Calculated properties

Al2Ga2AsSb3 (Pmm2) | TASK | directionally averaged hole effective mass (harmonic mean) 0.175 m₀